Relaxed structures from a DFT study of La on Hf's site next to a vacancy of O in HfSiO4 (I41/amd)

They can include metastable forms, forms that only their symmetry keeps from distorting, and reference structures, such as a clean host or a free molecule. Many lattices were held, and may come from another functional. Learned potentials proposed many of the starting structures, and made any amorphous part.

A supercell with the defect (29 Hf, 1 La, 119 O and 30 Si atoms, charge -2, net moment 1 μB), relaxed in HSE06:
179
Lattice="9.8718 3.2906 8.9562 3.2906 -9.8718 -8.9562 -3.2906 9.8718 -8.9562" pbc="T T T"
O 0.006 0.311 -16.511
Si 0.006 1.637 -15.603
O 1.243 -1.712 -15.195
O 1.23 1.656 -14.524
Hf 3.308 1.648 -14.165
O 3.299 -0.43 -13.766
O -0.005 3.726 -13.091
Si 3.3 -1.643 -12.686
Hf 0.005 1.646 -12.67
O 2.075 -4.938 -12.285
O 2.086 1.642 -12.251
O 4.518 1.642 -12.273
O 2.082 -1.628 -11.613
O 4.514 -1.625 -11.609
Si 3.287 -4.921 -11.188
Si 3.309 1.644 -11.189
Hf -0.017 4.947 -11.202
O 0.005 0.431 -10.775
O 6.589 0.429 -10.772
O 0 2.864 -10.777
O 6.6 2.858 -10.792
O 3.291 -3.666 -10.156
O 3.286 -6.075 -10.076
O 3.306 0.433 -10.105
O 3.288 2.86 -10.111
Hf 3.3 -1.651 -9.697
Si 0.003 1.648 -9.701
Si 6.595 1.651 -9.702
Hf 3.247 4.936 -9.708
O 1.228 -1.648 -9.292
O 5.372 -1.643 -9.288
O -1.231 4.943 -9.297
O 1.186 4.943 -9.298
O 5.24 4.936 -9.242
O 5.378 -4.936 -8.616
O 1.219 1.646 -8.626
O 5.367 1.658 -8.635
O 7.786 1.663 -8.595
O -1.204 8.248 -8.596
Hf 3.288 -5.002 -8.228
Si 6.584 -1.644 -8.208
Hf 3.297 1.641 -8.209
Si -0.022 4.943 -8.214
Si 6.478 4.941 -8.202
O 3.297 -2.879 -7.812
O 3.301 -0.441 -7.797
O 3.248 3.716 -7.788
O 3.239 6.155 -7.79
O 3.297 -6.98 -7.644
O 6.593 -2.859 -7.132
O 6.574 -0.43 -7.13
O -0.013 3.724 -7.149
O 6.551 3.728 -7.115
O 6.543 6.147 -7.111
O -0.009 6.154 -7.13
Hf 6.575 -4.938 -6.721
Si 3.297 -1.67 -6.73
Hf -0.001 1.636 -6.727
Hf 6.588 1.649 -6.715
Si 3.269 4.936 -6.717
Hf -0.005 8.233 -6.71
O 2.066 -4.922 -6.29
O 4.518 -4.919 -6.287
O 2.088 1.639 -6.31
O 4.512 1.642 -6.328
O 2.073 8.231 -6.307
O 4.499 8.212 -6.306
O 8.633 1.58 -6.237
O 2.08 -1.657 -5.656
O 4.509 -1.669 -5.649
O 8.646 -1.64 -5.635
O 2.063 4.933 -5.631
O 4.491 4.949 -5.645
O 8.652 4.943 -5.571
Si 3.291 -4.937 -5.226
Hf 6.568 -1.645 -5.219
Si 3.307 1.642 -5.234
Si 9.874 1.627 -5.199
Hf -0.009 4.926 -5.223
Hf 6.579 4.938 -5.214
Si 3.287 8.223 -5.226
O 0.003 0.425 -4.874
O 0.001 2.859 -4.876
O 6.579 -6.149 -4.806
O 6.585 -3.72 -4.812
O 6.56 0.427 -4.806
O 6.58 2.86 -4.807
O 0.025 7.009 -4.801
O 6.577 7.003 -4.801
O 9.802 -3.712 -4.177
O 3.341 0.421 -4.169
O 3.356 2.872 -4.178
O 3.293 -3.726 -4.138
O 9.878 0.421 -4.107
O 9.876 2.851 -4.129
O 3.283 7.01 -4.146
O 3.287 9.434 -4.145
Si 0.001 1.637 -3.789
Si 6.573 -4.933 -3.732
Hf 9.866 -1.654 -3.729
Hf 3.246 -1.647 -3.739
Si 6.586 1.644 -3.732
Hf 3.283 4.932 -3.738
Si 6.573 8.229 -3.735
O 1.215 -1.711 -3.357
O 5.356 -1.652 -3.32
O 7.785 -1.638 -3.32
O 1.209 4.929 -3.326
O 5.366 4.946 -3.323
O 7.795 4.938 -3.299
O 1.313 1.689 -2.848
O 5.351 -4.934 -2.66
O 7.811 1.642 -2.661
O 5.357 8.226 -2.66
O 7.789 8.229 -2.66
O 7.777 -4.934 -2.646
O 5.384 1.649 -2.644
Hf 9.859 -4.929 -2.258
Hf 3.302 1.657 -2.256
Si 6.568 -1.645 -2.242
Hf 9.889 1.639 -2.233
Si 6.575 4.951 -2.232
Hf 3.29 8.233 -2.239
O 3.284 -2.859 -1.815
O 9.837 -2.851 -1.846
O 3.275 -0.43 -1.836
O 9.878 -0.434 -1.813
O 3.317 3.736 -1.848
O 3.279 6.156 -1.826
O 6.562 -2.858 -1.16
O 6.59 -0.433 -1.162
O 6.587 3.728 -1.161
O 6.57 6.166 -1.158
O 6.582 10.339 -1.176
La 0.001 1.311 -0.784
Hf 6.622 1.646 -0.753
Si 3.29 4.936 -0.753
Hf 6.572 8.288 -0.766
Si 9.865 -1.656 -0.744
Si 3.279 -1.636 -0.745
O 10.902 -4.913 -0.378
O 2.26 1.674 -0.378
O 4.63 1.64 -0.288
O 8.684 1.637 -0.342
O 4.502 8.228 -0.337
O 8.647 -1.663 0.331
O 11.071 -1.656 0.342
O 4.505 -1.63 0.326
O 4.506 4.929 0.323
O 8.658 4.937 0.33
Hf 6.576 -1.646 0.744
Hf 6.579 4.933 0.739
Si 9.89 1.638 0.751
Si 3.394 1.652 0.755
Hf 6.583 11.454 0.811
O 6.574 9.372 1.139
O 6.625 0.419 1.163
O 6.623 2.857 1.159
O 6.57 6.971 1.175
O 3.318 0.439 1.841
O 9.874 0.42 1.819
O 3.334 2.86 1.843
O 9.882 2.86 1.805
Hf 9.875 -1.648 2.243
Si 6.602 1.64 2.235
Si 6.569 8.186 2.242
O 5.357 4.918 2.633
O 7.787 4.931 2.65
O 5.383 1.631 3.308
O 7.81 1.643 3.314
O 7.784 8.215 3.321
Si 6.565 4.929 3.722
Hf 9.879 1.629 3.774
O 9.859 -0.458 4.117
O 6.534 3.711 4.792
Hf 6.634 1.644 5.22
O 8.664 1.58 5.605
O 8.56 4.979 6.107
Si 9.876 1.855 6.792
